Computed values

When one Ni atom on suspended single-layer 1H-MoS2 with a vacancy cluster of one Mo plus three nearest-neighbour S atoms, cut from the top face (adsorbed from above) is calculated with r2SCAN+rVV10, the q_Bader(Ni) is 0.29 e, the Hirshfeld atomic spin moment, Ni is 0.25 μ_B, the total spin moment M_tot is 2 μ_B, the minimum Ni–S separation is 2.13 angstrom and the minimum Ni–Mo separation is 2.74 angstrom. We ran r2SCAN on r2SCAN+rVV10 geometries on a surface Ni atom (bonded to 6 Al and 4 Ni, and to Se of the adsorbate; level with the adsorbate-free surface's top heavy atom) beside intact adsorbed H2Se on clean NiAl(110) (surface coverage 1.08 nm⁻²) (remark: at best metastable, as a reacted form is lower) and found that its Bader effective charge of nickel in the ground state is -1.32 e and its net Bader charge of the core-ionized nickel atom, core-hole charge included is -0.54 e. When one Ni atom on free-standing monolayer 1H-WS2 with one W vacancy (where it lands) is calculated with r2SCAN+rVV10, the q_Bader(Ni) is 0.58 e, the Hirshfeld atomic spin moment, Ni is 0.00 μ_B, the total spin moment M_tot is 0 μ_B, the minimum Ni–S separation is 2.21 angstrom and the minimum Ni–W separation is 2.77 angstrom. When Ni_Ru at the unstable stacking fault along the 1/3[-12-10] slip path on (10-10) in Ru in P6_3/mmc, No. 194 is calculated with r2SCAN, the Bader charge of Ni at the site nearest the fault plane is 0.03 e, the d_NN(Ni), site closest to fault plane is 2.555 angstrom, the Bader charge of Ni far from the fault is 0.01 e, the nearest-neighbor distance of Ni far from the fault is 2.63 angstrom and the ΔV_rel at a site remote from the fault plane is -2.4 Å3. When Ni on Mo's site at the coherent twin boundary on (112) in Mo in Im-3m is calculated with r2SCAN, the Bader charge of Ni at the site nearest the fault plane is -0.48 e, the d_NN(Ni), site closest to fault plane is 2.718 angstrom, the Bader charge of Ni far from the fault is -0.45 e, the nearest-neighbor distance of Ni far from the fault is 2.728 angstrom and the ΔV_rel at a site remote from the fault plane is -4.1 Å3. We ran r2SCAN on r2SCAN+rVV10 geometries on a surface Ni atom (bonded to 4 Si, and to Cl of the adsorbate; 0.2 Å above the adsorbate-free surface's top heavy atom; one of 2 alike) beside intact adsorbed SOCl2 on bare (010) surface of NiSi (space group Pnma, b < a and b < c) (surface coverage 0.89 nm⁻²) (remark: the thin slab distorts; the surface is metastable, as it has a lower form; at best metastable, as a reacted form is lower) and found that its Bader effective charge of nickel in the ground state is -0.33 e and its net Bader charge of the core-ionized nickel atom, core-hole charge included is 0.02 e. When h-BN monolayer, free-standing, with a 21.8° tilt grain boundary of 5- and 7-membered rings with like-atom N-N bonds, and one Ni atom (relaxed adsorption configuration, approached from below) is calculated with r2SCAN+rVV10, the q_Bader(Ni) is 0.69 e, the Hirshfeld atomic spin moment, Ni is 0.00 μ_B, the total spin moment M_tot is 0 μ_B and the minimum Ni–N separation is 1.73 angstrom. When one Ni atom on free-standing pristine monolayer 1H-WSe2, at 4% biaxial tension (at the relaxed adatom position) is calculated with r2SCAN+rVV10, the q_Bader(Ni) is -0.08 e, the Hirshfeld atomic spin moment, Ni is 0.00 μ_B, the total spin moment M_tot is 0 μ_B, the minimum Ni–Se separation is 2.31 angstrom and the minimum Ni–W separation is 2.34 angstrom. When interstitial nickel (Ni(i)) diffusion in TaTiN2 in I4_1/amd, No. 141 (atomically ordered alloy) is calculated with r2SCAN, the QTAIM charge of Ni in the ground-state configuration is 0.27 e, the magnetic moment of the nickel atom in the minimum-energy configuration is 0.0 μ_B, the defect-induced volume change upon relaxation, lowest-energy state is 16.5 Å3, the minimum Ni-N distance in the ground state is 1.88 angstrom, the minimum Ni-Ti distance in the ground state is 2.16 angstrom and the minimum Ni-Ta distance in the ground state is 2.35 angstrom. We ran r2SCAN on Ni migration by the vacancy mechanism in TaC in Fm-3m (on C's site, paired with a vacancy of C) and found that its q_Bader(Ni) at the transition state is -1.05 e, its m_Ni at the TS is 0.0 μ_B, its defect relaxation volume in the saddle-point configuration is 10.9 Å3, its closest Ni-C contact in the saddle-point configuration is 1.95 angstrom and its closest Ni-Ta contact in the saddle-point configuration is 2.34 angstrom. We ran r2SCAN on vacancy-mediated nickel diffusion in Ta2N in P-31m, No. 162 (substitutional on the Ta site, paired with V_Ta) and found that its q_Bader(Ni) at the transition state is -0.15 e, its m_Ni at the TS is 0.0 μ_B, its defect relaxation volume in the saddle-point configuration is -2.2 Å3 and its closest Ni-N contact in the saddle-point configuration is 1.94 angstrom. We ran r2SCAN on nickel replacing molybdenum in MoSi2 in I4/mmm, No. 139 and found that its Ni Bader charge is -0.16 e, its local magnetic moment on Ni is 0.0 μ_B, its relaxation volume ΔV_rel is -2.5 Å3, its nearest Ni–Si separation is 2.57 angstrom and its nearest Ni–Mo separation is 3.21 angstrom. We ran r2SCAN on interstitial Ni in Mo2C in Pbcn and found that its Ni Bader charge is -0.45 e, its local magnetic moment on Ni is 0.0 μ_B, its relaxation volume ΔV_rel is 11.2 Å3, its nearest Ni–C separation is 2.05 angstrom and its nearest Ni–Mo separation is 2.29 angstrom. We ran r2SCAN (VASP) on Ni substituting for Sc at the (111) coherent twin boundary in ScAl3 in Pm-3m, No. 221 (twinned by reflection) and found that its Bader charge of Ni at the site nearest the fault plane is -2.0 e, its closest nickel–aluminum contact at the position nearest the plane of the fault is 2.316 angstrom, its off-center displacement of Ni at the site closest to the fault plane is 0.82 angstrom, its Bader charge of Ni far from the fault is -2.0 e, its smallest nickel–aluminum separation well away from the fault is 2.416 angstrom and its off-center displacement of Ni far from the fault is 0.75 angstrom. We ran r2SCAN on one excess Ni atom in hydrogenated a-SiN at 20 at.% H (charge state +1, averaged over cells) (remark: the glass is a bond-switching model) and found that its Bader charge of Ni at the highest-energy point of the migration path is 0.59 e, its M_tot at the migration TS is 1 μ_B, its Ni nearest-neighbor distance at the top of the migration barrier is 1.96 angstrom and its deformation energy of the glass at the diffusion transition state is 0.77 eV. When vacancy-mediated nickel diffusion in TiN in Fm-3m, No. 225 (substitutional on the N site, paired with V_N) is calculated with r2SCAN, the q_Bader(Ni) at the transition state is -0.97 e, the m_Ni at the TS is 0.0 μ_B, the defect relaxation volume in the saddle-point configuration is 13.7 Å3, the closest Ni-N contact in the saddle-point configuration is 1.86 angstrom and the closest Ni-Ti contact in the saddle-point configuration is 2.24 angstrom. When Ni migration by the vacancy mechanism in TiAl3 in I4/mmm (on Al's site, paired with a vacancy of Al) is calculated with r2SCAN, the QTAIM charge of Ni in the ground-state configuration is -1.67 e, the magnetic moment of the nickel atom in the minimum-energy configuration is 0.05 μ_B, the defect-induced volume change upon relaxation, lowest-energy state is -8.1 Å3, the minimum Ni-Al distance in the ground state is 2.57 angstrom and the minimum Ni-Ti distance in the ground state is 2.76 angstrom. When Ni interstitial in a-CaMgSi2O6 (charge state 0, averaged over cells) is calculated with r2SCAN (remark: a learned potential made the glass), the Bader charge of Ni at the highest-energy point of the migration path is 0.06 e, the M_tot at the migration TS is 0 μ_B, the Ni nearest-neighbor distance at the top of the migration barrier is 1.88 angstrom and the deformation energy of the glass at the diffusion transition state is 1.01 eV. We ran r2SCAN+rVV10 on one Ni atom on free-standing graphene with a Stone-Wales defect (where it lands) and found that its q_Bader(Ni) is 0.48 e, its Hirshfeld atomic spin moment, Ni is 0.00 μ_B, its total spin moment M_tot is 0 μ_B and its minimum Ni–C separation is 1.89 angstrom. When Ni interstitial in a-SiO2 (charge state 0, averaged over cells) is calculated with r2SCAN (remark: a learned potential made the glass), the Bader charge of Ni at the highest-energy point of the migration path is 0.15 e, the M_tot at the migration TS is 0.5 μ_B, the Ni nearest-neighbor distance at the top of the migration barrier is 2.09 angstrom and the deformation energy of the glass at the diffusion transition state is 1.03 eV. When vacancy-mediated nickel diffusion in W in Im-3m, No. 229 (substitutional on the W site, paired with V_W) is calculated with r2SCAN, the q_Bader(Ni) at the transition state is -0.40 e, the m_Ni at the TS is 0.0 μ_B, the defect relaxation volume in the saddle-point configuration is -9.2 Å3 and the closest Ni-W contact in the saddle-point configuration is 2.61 angstrom. When single Ni atom on unsupported 1H-phase MoSe2 monolayer with a pore left by removing one Mo and its full shell of six Se (at the relaxed adatom position) is calculated with r2SCAN+rVV10, the q_Bader(Ni) is -0.12 e, the Hirshfeld atomic spin moment, Ni is 0.42 μ_B, the total spin moment M_tot is 2 μ_B, the minimum Ni–Se separation is 2.25 angstrom and the minimum Ni–Mo separation is 2.35 angstrom.